Simulation summary

Within r²SCAN + SOC, positive charge carriers (holes) in sodalite-type Al$_6$Ca$_4$O$_{12}$S (space group I$\bar{4}$3m) (remark: The holes are so heavy that they may hop rather than move in bands, which the calculation assumes) is found to have a thermoelectric power at 600 K and a carrier density of 1e+18 cm⁻³ of 825 μV/K, a thermoelectric power at 600 K and a carrier density of 1e+19 cm⁻³ of 626 μV/K, a thermoelectric power at 600 K and a carrier density of 1e+20 cm⁻³ of 428 μV/K and a thermoelectric power at 600 K and a carrier density of 1e+21 cm⁻³ of 225 μV/K.
Positive charge carriers (holes) in Cd$_4$Te$_3$Se (space group Pmm2) was studied in HSE06 + SOC, where its thermoelectric power at 600 K and a carrier density of 1e+18 cm⁻³ equals 558 μV/K, its thermoelectric power at 600 K and a carrier density of 1e+19 cm⁻³ equals 363 μV/K, its thermoelectric power at 600 K and a carrier density of 1e+20 cm⁻³ equals 188 μV/K and its thermoelectric power at 600 K and a carrier density of 1e+21 cm⁻³ equals 55 μV/K.